Simulation summary

Task: estimate the HSE06 on r2SCAN geometries result for a Ga atom (bonded to 4 O; 2.48 Å from the defect) at interstitial H (charge -1; as a hydroxyl; nearest metals Zn at 2.4 Å, Ga at 2.5 Å, Ga at 2.5 Å, In at 2.7 Å and Zn at 3.2 Å) in amorphous-phase InGaZnO4 (remark: such values missed their lab check; a learned potential made the glass; metals trap two of the electrons, and in HSE06 such forms are almost never as stable as charge +1; includes a lasting rearrangement of the glass).
Answer: ⁷¹Ga C_Q 26.9 MHz